Computed values

## Ba5Eu (space group Cmmm, #65)
r2SCAN meta-GGA results
magnetic moment: 1.4 μB/atom

## CaPtInGa (space group C2/m, #12)
r2SCAN meta-GGA results
elastic constant (C11): 97.8 GPa
elastic constant (C12): 54.2 GPa
elastic constant (C13): 39.3 GPa
elastic constant (C22): 139 GPa
elastic constant (C23): 78.8 GPa
elastic constant (C33): 104 GPa

## BiAmO3 (space group C2/m, #12)
r2SCAN meta-GGA results
formation energy: -2.2 eV/atom

## Ti2NbPt (space group P4_2/mmc, #131)
r2SCAN meta-GGA results
quadrupole coupling size (Nb): 96.6 MHz
highest NQR line (Nb): 16.1 MHz

## orthorhombic perovskite YbCrO3
r2SCAN+U results
field gradient Vzz (Cr): 0.46 ×10²¹ V/m²
field gradient's asymmetry (Cr): 0.35
quadrupole coupling size (Cr): 1.68 MHz
highest NQR line (Cr): 0.857 MHz

## Li4CdSn2S7 (space group Cc, #9), Mössbauer signal from 119Sn nuclei
r2SCAN meta-GGA results
mean isomer shift against CaSnO3 or SnO2: 1.30 mm/s

## NbV3Se2S6 (space group Pmm2, #25)
r2SCAN + SOC results
magnetic anisotropy constant: 0.013 MJ/m³
magnetic anisotropy energy: 0.0061 meV per magnetic atom

## LiY(CO3)2 (space group C2/c, #15)
r2SCAN shifted to the HSE06 gap results
onset of direct absorption at 1 per μm: 7.09 eV
calculated onset above band gap: 0.31 eV
onset of direct absorption at 10 per μm: 7.66 eV
direct absorption at 589 nm: 0.00 per μm
efficiency of an ideal solar cell 0.5 μm thick by direct absorption: 0.0 %

## Sr2BiAs2 (space group P4/mbm, #127)
r2SCAN+rVV10 results
field gradient Vzz (Sr): -4.64 ×10²¹ V/m²
field gradient's asymmetry (Sr): 0.96
quadrupole coupling size (Sr): 34.2 MHz
highest NQR line (Sr): 5.25 MHz
field gradient Vzz (Bi): -65.7 ×10²¹ V/m²
field gradient's asymmetry (Bi): 0.00

## Y5IrCu4 (space group P4/mmm)
r2SCAN meta-GGA results
unscreened plasma energy of free electrons: 4.52 eV
least unscreened plasma energy over polarisations: 3.81 eV
lowest plasmon: 12.08 eV
plasmonic quality −ε1/ε2 at 633 nm: 0.35
sunlight absorbed by an opaque piece: 39 %
daylight through a 10 nm film: 47 %

## Mg2Pd4Cu3 (space group C2/m, #12)
r2SCAN meta-GGA results
states at the Fermi level: 0.28 per eV per atom

## LiIn2PuBr6 (space group R-3)
r2SCAN+rVV10 shifted to the HSE06 gap results
refractive index at 589 nm (across c): 2.03
refractive index at 589 nm (along c): 1.97